Computed values

1. GdCo$_{2}$Ni$_{2}$B (space group Cmm2), (0 1 0) facet: DFT (r2SCAN) E$_{surf}$ 2.1 J/m^2
2. Dy3Cu4Sn4 (space group Immm), (011) surface: RPBE carbon adsorption energy calculated with the RPBE functional 3.15 eV